Computed values

Task: estimate the optB88-vdW result for a free-standing 2D crystal of ordered W₀.₅Mo₀.₅Se₂.
Answer: valence band maximum below the vacuum level 5.42 eV

Task: estimate the PBEsol+D3(BJ) result for a free-standing 2D crystal of Ga4 S2 Se1 Te1 (remark: doubtful).
Answer: valence band maximum below the vacuum level 5.39 eV

Task: estimate the GGA-PBE result for a free-standing 2D crystal of In1 Se1 (+2.4% equibiaxial in-plane strain).
Answer: valence band maximum below the vacuum level 5.83 eV

Q: What does GGA-PBEsol give for a free-standing 2D crystal of Sb2 Se3 (+1% equibiaxial in-plane strain)?
A: The valence band maximum below the vacuum level is 5.20 eV.

Q: What does vdW-DF-cx give for a free-standing 2D crystal of As3 Bi2 Br3 In2 (remark: doubtful)?
A: The valence band maximum below the vacuum level is 5.62 eV.

Task: estimate the rSCAN result for a free-standing 2D crystal of Mo1 Se2 (uniaxial strain of +2.4% in the sheet plane, transverse to the shortest primitive vector, no Poisson relaxation).
Answer: valence band maximum below the vacuum level 5.66 eV

Task: estimate the GGA-PBE result for a free-standing 2D crystal of Pt1 S1 Te1 (remark: doubtful).
Answer: valence band maximum below the vacuum level 3.48 eV

Q: What does GGA-PBEsol give for a free-standing 2D crystal of Pb1 Sn1 Te2 (remark: doubtful)?
A: The valence band maximum below the vacuum level is 4.30 eV.